formula	space group	system	method	remark	result
WTaS2Se2	P3m1, No. 156	bromine incorporated on the selenium sublattice (next to 3 W), substituted fraction x = 1/8	LDA	doubtful: the average over energy may be far from the value at the Fermi level itself, and can even change the other way	electronic DOS in a window of about ±0.4 eV centered on the Fermi energy 0.374 states/eV per atom
La5Sb3	P6_3/mcm, No. 193	zirconium incorporated on the lanthanum sublattice (8-fold site), substituted fraction x = 1/20	LDA	-	electronic DOS in a window of about ±0.4 eV centered on the Fermi energy 1.018 states/eV per atom
InBPAs	P3m1, No. 156	neutral missing indium atom, 36-atom supercell	revTPSS	-	electronic DOS in a window of about ±0.4 eV centered on the Fermi energy 0.144 states/eV per atom
GaPtMn	P6_3/mmc, No. 194	-	LDA	-	electronic DOS in a window of about ±0.4 eV centered on the Fermi energy 0.596 states/eV per atom; degree of spin polarisation around E_F -23.25 %; maximum spin magnetic moment on a single atom 3.005 Bohr magnetons
MnFePd6	Fm-3m	-	PBE	-	electronic DOS in a window of about ±0.4 eV centered on the Fermi energy 0.866 states/eV per atom; degree of spin polarisation around E_F -27.80 %; maximum spin magnetic moment on a single atom 3.925 Bohr magnetons
Mn2LaSi2	I4/mmm, No. 139	neutral silicon on the manganese site, 25-atom supercell	PBE	-	electronic DOS in a window of about ±0.4 eV centered on the Fermi energy 0.691 states/eV per atom; degree of spin polarisation around E_F -17.40 %; total spin moment per cell 16.77 Bohr magnetons; maximum spin magnetic moment on a single atom 2.110 Bohr magnetons
delta-WN	-	antimony incorporated on the tungsten sublattice, 5.56% Sb doping	optB88-vdW	-	electronic DOS in a window of about ±0.4 eV centered on the Fermi energy 0.423 states/eV per atom
ZnCuMg	Imma, No. 74	cadmium incorporated on the magnesium sublattice, 8.33% Cd doping	PBEsol	-	electronic DOS in a window of about ±0.4 eV centered on the Fermi energy 0.270 states/eV per atom